Simulation summary

DFT-PBEsol gives Mo5RuPtAl (Pmm2) a mean density of states in a window of roughly ±0.4 eV centred on EF of 0.616 states/eV per atom.
DFT (LDA) gives the point defect Pb(Zr) (next to 6 C) in Zr8In2C3N3 (P-3m1) (on 1 of 24 sublattice sites) a mean density of states in a window of roughly ±0.4 eV centred on EF of 0.326 states/eV per atom.
HISS predicts that the point defect Al(Fe) in ZrFeCo4 (F-43m) (on 1 of 4 sublattice sites) has a mean density of states in a window of roughly ±0.4 eV centred on EF of 0.344 states/eV per atom, a spin polarization near the Fermi level of -12.87 %, a total spin moment per cell of 33.95 μ_B and a maximum spin magnetic moment on a single atom of 3.384 μ_B.
DFT-PBEsol gives the point defect Al(Ge) (site 1 of 3) in La2Ni3RhGe4 (C222) (on 1 of 12 sublattice sites) a mean density of states in a window of roughly ±0.4 eV centred on EF of 0.619 states/eV per atom.
BEEF-vdW predicts that the point defect As(Ge) in Ca3IrIn3Ge2 (P31m) (on 1 of 6 sublattice sites) has a mean density of states in a window of roughly ±0.4 eV centred on EF of 0.507 states/eV per atom.
r2SCAN+SOC predicts that the point defect Cd(Pd) (9-fold site) in Pd3Te2 (Cmcm) (doped with 16.7% cadmium) has a mean density of states in a window of roughly ±0.4 eV centred on EF of 0.475 states/eV per atom.
DFT-HSE06 predicts that the point defect Pd(Pt)^{0} in Sc4Pt2PdCu (R-3m) (simulation box of 32 atoms) has a mean density of states in a window of roughly ±0.4 eV centred on EF of 0.476 states/eV per atom.
BEEF-vdW gives Ce2NiGa10 (I4/mmm) a mean density of states in a window of roughly ±0.4 eV centred on EF of 1.064 states/eV per atom and a maximum spin magnetic moment on a single atom of 0.878 μ_B.
HSEsol gives Li substituting for Au (6-fold site) in YPdAu4 (R3m) (1 in 16) a mean density of states in a window of roughly ±0.4 eV centred on EF of 0.339 states/eV per atom.
DFT-HSE06 gives the point defect W(U) in Ba2UCoO6 (Fm-3m) (on 1 of 4 sublattice sites) (remark: doubtful) a mean density of states in a window of roughly ±0.4 eV centred on EF of 0.105 states/eV per atom and a spin polarization near the Fermi level of -100 %.
r2SCAN+rVV10 gives Sc2ZrO (Cmmm) a mean density of states in a window of roughly ±0.4 eV centred on EF of 0.840 states/eV per atom.
DFT-r2SCAN predicts that the point defect In(Zn) in BaSr4Zn (P4/mmm) (on 1 of 4 sublattice sites) has a mean density of states in a window of roughly ±0.4 eV centred on EF of 1.142 states/eV per atom.